Computed values

Formula, Space group, Case, Method, Remark, Result
ordered Sc0.125Al0.875N, "Cm, No. 8", "point defect Si_N, chemically ordered alloy, host site 2a with 4-fold Al coordination, d_avg = 1.94 Å, in the growth limit that most favors the defect, μ_Si = 0 eV and μ_N = -2.61 eV vs. the elements", r2SCAN with HSE06 band edges, an unsure finite-size correction; the host itself is unstable; the chemical potentials are unsure; not checked against measurements, "defect formation energy ΔHD,q (q = +5, EF = EV) -4.45 eV"
rhombohedral GeTe, -, "point defect Y_Ge, at the chemical-potential limit giving the lowest formation energy, Δμ(Y) = -4.11 eV, Δμ(Ge) = 0 eV (elemental references)", r2SCAN+rVV10 with HSE06 band edges + a hydrogenic model with r2SCAN's band mass, not checked against measurements, "defect formation energy ΔHD,q (q = 0, EF = EV) 1.44 eV"
AlSb, -, "point defect Cl_i, growth conditions chosen to minimise the dopant's formation energy, Cl chemical potential -2.31 eV referenced to the element", r2SCAN+rVV10 with HSE06 band edges, a lower state may be missing; not checked against measurements, "defect formation energy ΔHD,q (q = 0, EF = EV) 3.13 eV; defect formation energy ΔHD,q (q = -1, EF = EV) 3.24 eV; formation energy for EF in the middle of the band gap 2.36 eV"
ferroelectric LiTaO3, -, "point defect As_i, growth conditions chosen to minimise the dopant's formation energy, As chemical potential 0 eV referenced to the element", r2SCAN with HSE06 band edges, a lower state may be missing; not checked against measurements, "defect formation energy ΔHD,q (q = +4, EF = EV) -8.98 eV; defect formation energy ΔHD,q (q = +2, EF = EV) -2.25 eV; defect formation energy ΔHD,q (q = 0, EF = EV) 6.37 eV; defect formation energy ΔHD,q (q = -1, EF = EV) 10.20 eV; defect formation energy ΔHD,q (q = -2, EF = EV) 15.30 eV; defect formation energy ΔHD,q (q = -3, EF = EV) 19.26 eV"
corundum (Al2O3), -, "point defect Nb_Al, at the chemical-potential limit giving the lowest formation energy, Δμ(Nb) = -0.73 eV, Δμ(Al) = -2.53 eV (elemental references)", r2SCAN with HSE06 band edges, not checked against measurements, "defect formation energy ΔHD,q (q = +2, EF = EV) -5.58 eV; defect formation energy ΔHD,q (q = +1, EF = EV) -1.82 eV; defect formation energy ΔHD,q (q = 0, EF = EV) 3.04 eV; defect formation energy ΔHD,q (q = -1, EF = EV) 9.31 eV; defect formation energy ΔHD,q (q = -2, EF = EV) 18.23 eV; formation energy for EF in the middle of the band gap 2.24 eV"
GaSb, -, "point defect C_Ga, at the chemical-potential limit giving the lowest formation energy, Δμ(C) = 0 eV, Δμ(Ga) = -0.42 eV (elemental references)", r2SCAN+rVV10 with HSE06 band edges, an unsure finite-size correction; the defect may not keep this charge in a larger cell; not checked against measurements, "defect formation energy ΔHD,q (q = -2, EF = EV) 6.45 eV"
zinc-blende CdS, -, "point defect Al_Cd, at the chemical-potential limit giving the lowest formation energy, Δμ(Al) = -0.84 eV, Δμ(Cd) = 0 eV (elemental references)", r2SCAN with HSE06 band edges, not checked against measurements, "defect formation energy ΔHD,q (q = +1, EF = EV) -1.78 eV; formation energy for EF in the middle of the band gap -0.72 eV"
Pb2ZrTiO6, "R3m, No. 160", "point defect Zn_Pb, Wyckoff 3a site with 9 O neighbours, mean distance 2.77 Å, under the most favourable growth conditions, Δμ_Zn = -2.18 eV and Δμ_Pb = -1.39 eV relative to the elemental phases", r2SCAN with HSE06 band edges, not checked against measurements, "defect formation energy ΔHD,q (q = 0, EF = EV) 1.49 eV; defect formation energy ΔHD,q (q = -1, EF = EV) 4.85 eV; defect formation energy ΔHD,q (q = -2, EF = EV) 7.85 eV; formation energy for EF in the middle of the band gap 1.49 eV"